Computed values

BeCN2 (space group Pc); r2SCAN, averaged at 300 K; mean hole effective mass mh*: 0.90 mₑ
KPS3 (space group R3c); hybrid DFT (HSE06); calculated band-gap energy: 2.30 eV
Be3Sc3SiAs (space group R3m); r2SCAN+rVV10; ρ_calc: 3.52 g/cc; formation energy with respect to competing phases: 92 meV atom⁻¹; E_coh: 4.69 eV atom⁻¹; density of states at the Fermi level: 0.30 per eV per atom
AlCu42Ni8Pa14 (space group P-6); DFT (r2SCAN); minimum plasma frequency over all directions: 0.93 eV; largest principal value of the plasma frequency tensor: 1.10 eV; ρλ: 50.8 10⁻¹⁶ Ω m²; ρλ along the best axis: 40.8 10⁻¹⁶ Ω m²; resistivity scaling figure of merit ρ0 × λ (worst axis): 57.9 10⁻¹⁶ Ω m²; r.m.s. velocity on the Fermi surface: 0.93 10⁵ m/s
ScAsP4 (space group P2_1/m); r2SCAN with independent particles and G0W0's gap, where absorption reaches 1 per μm (remark: by direct transitions alone, 0.33 eV above the indirect gap); photon energy at which the absorption coefficient reaches 1 μm⁻¹: 1.06 eV
scheelite-type ReNaO4; r2SCAN, averaged at 300 K; mean hole effective mass mh*: 4.48 mₑ
Bi5ZrSr3 (space group P6_3/mcm); r2SCAN+rVV10; ρ_calc: 8.13 g/cc; formation energy with respect to competing phases: 48 meV atom⁻¹; E_coh: 3.49 eV atom⁻¹; density of states at the Fermi level: 0.54 per eV per atom
LuLiC (space group F-43m); r2SCAN+D4 with independent particles and r2SCAN+D4's gap; independent-particle electronic dielectric constant: 10.31; difference in optical absorption threshold between polarizations: 0.00 eV
PbCa2I6 (space group R-3m); DFT (r2SCAN); average electron effective mass: 0.46 mₑ
CsCl3 (space group R-3m); r2SCAN+rVV10; pressure coefficient of the mean refractive index: 50.52 10⁻³ per GPa; maximum stress-optic constant C: 75.6 per TPa; highest AO figure of merit for longitudinal acoustic waves: 132.7 10⁻¹⁵ s³/kg; maximum Brillouin figure of merit n⁷p²/(ρv): 1373.4 10⁻⁹ m² s/kg
VTaH4 (space group P4/mmm); DFT (r2SCAN); ρ_calc: 9.31 g/cc; formation energy with respect to competing phases: 14 meV atom⁻¹; E_coh: 3.87 eV atom⁻¹; density of states at the Fermi level: 0.27 per eV per atom
TlPdNd (space group P-62m); DFT (r2SCAN); average Pd 3d5/2 screening shift: 0.71 eV
CsRbPb2Br6 (space group I-42m); DD-r2SCANH with spin-orbit coupling; calculated band-gap energy: 2.33 eV
GaPdLi3 (space group R3m), wavelength: 633, thickness: 10; DFT (PBEsol); b* value: 15; CIELAB chroma: 15; integrated solar absorptance A_sol of an optically flat surface: 26 %; light transmittance τv of a layer of thickness 10 nm under daylight illumination: 45 %; width of the hyperbolic energy window: 0.00 eV; polarization contrast in reflectance at 633 nm: 18 points
PbPt5Ge (space group P4/mmm); DFT (r2SCAN); volume: 16.9 Å^3/atom
SnPbK2O3 (space group P2_1); DFT (PBEsol); ρ_calc: 4.92 g/cc